Computed values

orthorhombic Pca2₁ HfO₂, (011) film, equibiaxial strain +3% (tensile positive)
functional: r2SCAN+rVV10
average QTAIM atomic charge of Hf: 2.73 e
average QTAIM atomic charge of O: -1.37 e

α-cristobalite SiO2(101) with 4.9 single silanols per nm², Si atom (in a molecule with no bond to the surface; bonded to 2 N and 2 C) of intact adsorbed SiMe2(NMe2)2, coverage 0.61 per nm²
functional: r2SCAN ΔSCF on r2SCAN+rVV10 geometries
remark: not checked against measurements
Si 2p3/2 CLS w.r.t. Si coordinated to 2 N and 2 C in the free Me2Si(NMe2)2 molecule: 0.53 eV
initial-state part of the Si 2p3/2 shift (relative to Si bonded to 2 N and 2 C in gaseous SiMe2(NMe2)2): 1.08 eV
final-state (screening) part of the Si 2p3/2 shift (relative to Si bonded to 2 N and 2 C in gaseous SiMe2(NMe2)2): -0.55 eV

dissociation of adsorbed Al(CH₃O)(CH₃)₂ into adsorbed Al(CH₃O)(CH₃) and CH₃ on the Al-terminated Al₃Ta(110) surface
functional: optB88-vdW//rev-vdW-DF2
remark: this method puts whole depositions too far uphill
reaction energy with each species adsorbed separately: 0.21 eV

InGaZnO₄ (P2/m), pair made of a magnesium-for-zinc substitution and an aluminum-for-zinc substitution, Ga and Zn ordered in rows, charge +1, atom: O with 1 Al at 1.79 Å, 1 Ga at 1.92 Å and 1 Mg at 2.00 Å, 1.8 Å from the defect
functional: HSE06 ΔSCF on r2SCAN geometries
remark: such values missed their lab check
O 1s core-level shift relative to the same site in the perfect crystal: 0.61 eV
O 1s core-level binding energy shift relative to the average over O sites in the perfect crystal: 0.67 eV

Ru5 cluster adsorbed on monolayer MoSe₂, unreacted on the surface
functional: r2SCAN+rVV10
remark: this method missed its lab check; the flat form isn't level
energy of the heaped or upright form less the flat-lying form: -1.73 eV

amorphous Si₃N₄ bearing 4.3 NH₂ and 4.3 NH nm⁻² compared with amorphous SiO₂ bearing 4.1 OH nm⁻², initial uptake of dicarbonyl(cyclopentadienyl)(ethyl)ruthenium with no inhibitor, P_prec = 10 Pa
functional: transition-state theory on HSE06-D3(BJ)//r2SCAN+rVV10 (no better than guessing on published processes)
remark: r2SCAN+rVV10 missed its lab check on sticking probabilities; first steps on ideal surfaces, not a film's selectivity; one patch of a glass that a learned potential made; the slab has a lower form; this approach missed its lab check on selectivity; uptake on SiO2 is rough
base-10 logarithm of the uptake rate on Si₃N₄ normalized to that on SiO₂ at 150 °C: -5.1
base-10 logarithm of the uptake rate on Si₃N₄ normalized to that on SiO₂ at 250 °C: -5.4

ordered Hf₀.₅Zr₀.₅O₂ (Cmmm), chromium-for-hafnium substitution, under the most favourable growth conditions for the dopant, Δμ_Cr = -4.49 eV and Δμ_Hf = -9.21 eV relative to the elemental phases
functional: r2SCAN with HSE06 band edges
remark: the host itself is unstable; the chemical potentials are unsure; the defect may not keep this charge in a larger cell; not checked against measurements
defect formation energy of the -4 charge state for EF at the valence band edge: 18.08 eV

diamond cubic Si, pair made of an iron interstitial defect and a substitutional gallium atom, charge +1, spin 2, about Cs symmetry, nucleus: Si with 3 Si at 2.35 to 2.40 Å, 1 Ga at 2.49 Å and 1 Fe at 2.62 Å, 2.62 Å from the atom with the most spin, mean of 2 alike
functional: PBEsol on HSE06 geometries
N↑ − N↓ in the atom's Voronoi cell: 0.080 electrons

reaction Ni(CO)(PF₃)(g) + e⁻ → Ni(PF₃)⁻(g) + CO(g)
functional: ωB97M-V//ωB97X-D3(BJ)
remark: not checked against measurements
Eth (thermochemical, 0 K): 1.02 eV

reaction Mo(PhEt)2* → Mo(cyclo[C(CHCH3)CHCHCHCHCH])(PhEt)* + H* on Mo(110) precovered with 4.6 H per nm², 1.75 nm² cell, PhEt: ethylbenzene
functional: harmonic transition-state theory on r2SCAN+rVV10//rev-vdW-DF2
remark: the same calculation in rev-vdW-DF2 missed its lab check on clean surfaces' barriers; any barrier to entering the layer is left out; may be too fast, as any rise to the separated fragments isn't counted
log10 of the reactive sticking probability at 300 °C, assuming no blocking by the layer: 0.0

reaction Ru(C6H6)(chd)* + O* → Ru(C6H6)* + cyclo[CH(O)CH2CH2CHCHCH]* on Ru(0001) precovered with 7.5 O per nm², 1.59 nm² cell, chd: 1,3-cyclohexadiene
functional: harmonic transition-state theory on optB88-vdW//rev-vdW-DF2
remark: the same calculation in rev-vdW-DF2 missed its lab check on clean surfaces' barriers; only an estimate, as no saddle converged; may be too fast, as any rise to the separated fragments isn't counted
log10(kf/s⁻¹) at 200 °C, per site at unit coverages: -34.3
log10(kf/s⁻¹) at 300 °C, per site at unit coverages: -26.2
log10(kf/s⁻¹) at 400 °C, per site at unit coverages: -20.5

amorphous In-Ga-Zn oxide (In:Ga:Zn = 4:2:3), O atom (of those within 4 Å) whose 1s level changes most at an O vacancy holding one H (charge +1)
functional: HSE06 ΔSCF on r2SCAN geometries
remark: not checked against measurements; a learned potential made the glass; without the cell's charged background, about 0.2 eV higher per unit of positive charge; some sites include a lasting rearrangement of the glass
O 1s core-level shift (CLS) averaged over 18 sites and referenced to the mean O binding energy in the defect-free film: 0.20 eV
O 1s core-level binding energy shift relative to the O average in the defect-free film (minimum over 18 sites): -0.35 eV
highest of 18 site-resolved oxygen 1s binding-energy shifts, with the oxygen mean in the defect-free film taken as zero: 0.75 eV